Calculated properties

| compound | symmetry | system | theory | remark | result |
|---|---|---|---|---|---|
| HfTiS$_{4}$ | P$\bar{6}$m2, #187 | 1 + 1 superlattice | LDA | - | D(E) averaged from about 0.4 eV below to about 0.4 eV above E$_{F}$ 0.457 states/eV per atom |
| Ti$_{2}$Fe$_{3}$Pt$_{3}$ | Pmmm, #47 | - | v2-sregTM | doubtful | D(E) averaged from about 0.4 eV below to about 0.4 eV above E$_{F}$ 0.631 states/eV per atom; near-E$_{F}$ spin polarization -67.94 %; largest local spin magnetic moment μ$_{spin}$ 2.513 μ_B |
| TaMoIrRh | Pmmm, #47 | - | LDA | - | D(E) averaged from about 0.4 eV below to about 0.4 eV above E$_{F}$ 0.783 states/eV per atom |
| MgLaCu$_{2}$ | P6$_{3}$/mmc, #194 | - | PBEsol | - | D(E) averaged from about 0.4 eV below to about 0.4 eV above E$_{F}$ 0.690 states/eV per atom |
| Co2GaGe | Fm-3m | - | HSE03 | - | D(E) averaged from about 0.4 eV below to about 0.4 eV above E$_{F}$ 0.271 states/eV per atom; near-E$_{F}$ spin polarization -10.60 %; largest local spin magnetic moment μ$_{spin}$ 1.047 μ_B |
| InAu2Bi | Amm2 | - | BEEF-vdW | - | D(E) averaged from about 0.4 eV below to about 0.4 eV above E$_{F}$ 0.418 states/eV per atom |
| TiTaCu | P4/nmm | - | LDA | - | D(E) averaged from about 0.4 eV below to about 0.4 eV above E$_{F}$ 0.913 states/eV per atom |
| Co$_{2}$ZrGe$_{2}$ | I4/mmm, #139 | - | BEEF-vdW | - | D(E) averaged from about 0.4 eV below to about 0.4 eV above E$_{F}$ 0.711 states/eV per atom |